Simulation summary

HfTa2Sb (space group No. 131), (112)-oriented surface | r2SCAN | surface energy: 1.50 J/m2
Lu2Th3Sn3B (space group P63/mcm) | r2SCAN | shear modulus: 50 GPa | Young's modulus: 124 GPa
SrGa2As2O (space group P63mc) | r2SCANh | calculated band gap with spin-orbit coupling: 1.88 eV | energy above competing phases: 16 meV/atom
Cs3Pt3In5 (space group No. 187) | r2SCAN | energy above competing phases: 23 meV/atom | states at Fermi level: 0.25 per eV per atom
TlAlGe2O6 (space group No. 88), temperature: 300 | Boltzmann equation in PET-MAD, on a structure that the potential relaxed and DFT didn't | mean width of the phonons, as a share of their frequency, at 300 K by the Boltzmann equation in a learned potential: 8.61 %
CuMgPt2O6 (space group Cmmm), temperature: 300 | Boltzmann equation in r2SCAN+U (remark: without scattering by spins) | mean lattice thermal conductivity in r2SCAN+U at 300 K: 26.7 W/(m K) | lattice thermal conductivity in its worst direction at 300 K by the Boltzmann equation in r2SCAN+U: 17.19 W/(m K) | ratio of the best direction's lattice thermal conductivity to the worst's at 300 K by the Boltzmann equation in r2SCAN+U: 2.30
Fe3Co4 (space group No. 139) | PBEsol | phonon-limited resistivity at 300 K along the best direction: 2.33 μΩ cm | mean spin polarisation of a current that phonons alone scatter: 96 % | size of the mean spin polarisation of a current that phonons alone scatter: 96 % | largest spin polarisation along any direction of a current that phonons alone scatter: 98 %
Sc3V5N (space group No. 123) | r2SCAN | shear modulus: 60 GPa | Young's modulus: 154 GPa